According to DFT (PBEsol), Cr2AlVSe6 (space group R3) (on the lattice of Cr2AlNbSe6) has a maximum spin magnetic moment on a single atom of 2.941 μ_B.

At the DFT (PBE) level, Ho₃Fe₄Ga₂Si₂ (space group Immm) shows a lattice parameter a of 4.241 angstrom, a unit-cell parameter b of 6.533 angstrom and a cell length c of 13.46 angstrom.

At the PET-OMAD-S (machine-learned potential) level, AlSbO4 (space group P3121) (-3% biaxial strain in the (0001) plane) shows a cell volume per atom of 14.7 Å^3/atom.

At the CHGNet 0.3.0 (machine-learned potential) level, Pb₃Si₃WO₁₂ (space group R3) shows a VRH shear modulus G of 7.87 GPa, an E_VRH of 22.27 GPa, a stiffness matrix element C11 of 50.86 GPa, a stiffness matrix element C12 of 40.55 GPa, a stiffness matrix element C13 of 38.10 GPa and a stiffness matrix element C33 of 57.93 GPa.

At the vdW-DF level, Na₂VNbO₆ (space group Fm-3m) (remark: doubtful) shows a CBM effective mass of 0.40 m0.

According to DFT (PBE), Hf2Mo (space group P-3m1) (at 1 GPa) has a cell volume per atom of 20.3 Å^3/atom.

At the DFT (PBE) level, La2MnCoSi2 (space group P-4m2) shows a cell volume per atom of 20.3 Å^3/atom.

According to DFT (PBEsol), YSc₂Al₂N₅ (space group I4mm) has a density ρ of 4.567 g/cm³, a ⟨d_NN⟩ of 2.082 angstrom, a lattice parameter a of 3.135 angstrom, a cell length c of 22.41 angstrom and an average nearest-neighbor distance at the 6-coordinate Al site of 2.218 angstrom.

At the PET-OMAD-S (machine-learned potential) level, W₃Mo₂ (space group Fmmm) shows a formation enthalpy of 0.00 eV atom⁻¹.

At the rev-vdW-DF2 level, CuMnSb (space group I-4m2) (ε_biax = +1% in the (100) plane) shows a maximum spin magnetic moment on a single atom of 3.891 μ_B. In experiments on unstrained CuMnSb (cubic, F-43m), the ordered moment is 3.9 μB (for Mn, 4.2 K).

At the DFT (PBEsol) level, NbW₃Si₈ (space group Cmmm) (+2% strain applied along the [010] axis) shows a first-shell Si bond distance (max.) of 2.693 angstrom and an average strain perpendicular to the loading direction of -0.391 %.

According to PET-MAD-S 1.6 (machine-learned potential), Ruddlesden-Popper Sr₂MoO₄ (+1.2% strain applied along the [110] axis) has a strain energy of 0.907 meV/atom and a uniaxial stress (tension positive) of 1.642 GPa.

At the PBE+D3(BJ) level, VMoS₂Se₂ (space group P-6m2) (ε_biax = +2.4% in the (0001) plane) shows a lattice parameter a of 3.284 angstrom, a cell length c of 12.15 angstrom, a density ρ of 5.401 g/cm³, a ⟨d_NN⟩ of 2.455 angstrom, a shortest Se–neighbor distance in the first coordination shell of 2.479 angstrom and a first-shell Se bond distance (max.) of 2.479 angstrom.

At the HSE06@PBE level, MgCd₅S₃Se₃ (space group P3m1) (ε_biax = -1.5% in the (0001) plane) shows a computed band gap of 1.60 eV.

At the DFT (PBEsol) level, InGaBSb₃ (space group P3m1) shows a computed band gap of 0.00 eV.

According to SevenNet-l3i5 (machine-learned potential), W₂RuPt (space group Pmm2) has a formation enthalpy of -0.16 eV atom⁻¹.

According to DFT (PBE), Mg4ZrN4 (space group P-43m) (+1.5% biaxial strain in the (001) plane) has a lowest optical phonon frequency at Γ (imaginary shown as negative) of 192.4 cm^-1 and a direction-averaged optical dielectric constant of 5.901.

At the GW (G₀W₀@PBE) level, anatase titania (at 3 GPa) shows a computed smallest valence-to-conduction band gap at the same k-point of 3.982 eV. As measured, TiO2 (anatase, I41/amd) at ambient pressure has a smallest direct gap of 3.5 eV.

At the vdW-DF-cx level, Hf₂TiSe₆ (space group P-3m1) shows a cell volume per atom of 23.7 Å^3/atom.

At the AM05 level, Sn₉Si₇ (space group Cm) shows a cell volume per atom of 28.2 Å^3/atom.

At the DFT (PBEsol) level, Heusler MnNi₂Si shows a lowest optical phonon frequency at Γ (imaginary shown as negative) of 146.0 cm^-1.

According to WC, Mg₃AsH₃ (space group Pm-3m) has a CBM effective mass of 0.25 m0.

At the PBE+D4 level, a freestanding sheet of Sb₂Te₃ (antimony tritelluride) (-1% in-plane biaxial strain) shows an E_vac − E_CBM of 3.96 eV.

According to mBJ, Ge₄S₃Se (space group R-3m) (remark: doubtful: the gap is so narrow that the bands may be crossed or inverted) has a computed band gap of 0.03 eV.

At the AM05 level, HfTiO₄ (hafnium titanate) (space group P-4m2) shows a cell volume per atom of 10.4 Å^3/atom.

At the DFT (PBEsol) level, CsNaH2 (space group R-3m) shows a CBM effective mass of 0.49 m0.

At the DFT (PBEsol) level, YCu4Al8 (space group I4/mmm) shows a DOS within ~0.4 eV of E_F of 0.276 states/eV per atom.

According to r2SCAN+SOC, YPb₃ (space group Pm-3m) has a computed band gap of 0.00 eV. In experiments on YPb3 (Pm-3m), the band gap is 0 eV (L1_2, a metal, no gap).

At the r2SCAN meta-GGA level, Pb2AlTaO6 (space group P4/mmm) shows a stiffness matrix element C13 of 122.9 GPa, a stiffness matrix element C33 of 313.8 GPa, a stiffness matrix element C44 of 118.9 GPa, a Poisson's ratio ν_H in the Hill approximation of 0.252, a longitudinal acoustic velocity (polycrystalline average) of 6.020 km/s and a polycrystalline shear wave velocity of 3.466 km/s.

According to r2SCAN meta-GGA, Sc₂InGaO₆ (space group R3) (ε_biax = +1.5% in the (0001) plane) has a perpendicular strain ε_⊥ along the (0001) normal of -1.387 %.

According to PET-OMat-S (machine-learned potential), Ti₃IrSi₄ (space group Pm) (ε_biax = -1.6% in the (001) plane) has a cell volume per atom of 14.4 Å^3/atom.

According to HSE06 hybrid DFT, KSr₂AsCl₂ (space group P-6m2) has a computed band gap of 1.20 eV.